Calculated properties

harmonic transition-state theory on r2SCAN+rVV10//rev-vdW-DF2 predicts that CH3CHCH2* → CH3CHCH* + H* on Ir(100) (remark: the same calculation in rev-vdW-DF2 missed its lab check on barriers) has a log10 of the forward rate coefficient in s⁻¹ at 200 °C of 11.4, a log10 of the forward rate coefficient in s⁻¹ at 300 °C of 11.7, a log10 of the forward rate coefficient in s⁻¹ at 400 °C of 12.0, a log₁₀(k_−1/s⁻¹), reverse step, per site with θ = 1 for each reacting adsorbate, T = 300 °C of 6.3 and a common logarithm of the reaction probability per molecule striking the surface from the gas at 300 °C of 0.0. harmonic transition-state theory on RPBE//rev-vdW-DF2 predicts that CH3(ads) → CH2(ads) + H(ads) on Al-terminated Ni2Al3(10-11) has a log10 of the forward rate coefficient in s⁻¹ at 200 °C of -2.4, a log10 of the forward rate coefficient in s⁻¹ at 300 °C of 0.2, a log10 of the forward rate coefficient in s⁻¹ at 400 °C of 1.9 and a log₁₀(k_−1/s⁻¹), reverse step, per site with θ = 1 for each reacting adsorbate, T = 300 °C of 0.3.